Simulation summary

## LiCaGaN2 (space group P21/c)
PBEsol+D3 results
computed bandgap energy: 2.30 eV

## Pd6ZnIn5 (space group C2/m, no. 12), silver substitutional on palladium (next to 7 In, 6 Pd and 1 Zn), 1 in every 12 substituted
r²SCAN results
average DOS within approximately ±0.4 eV of the Fermi level: 0.301 states/eV per atom

## CaScAuTe3 (space group P2_1/m, no. 11), (001) face, 9.6 Å thin film
HSE06 results
computed bandgap energy: 1.09 eV

## Fe2Al3 (space group I4/mmm, no. 139)
MACE-MPA-0 (machine-learned potential) results
bulk elastic modulus: 149 GPa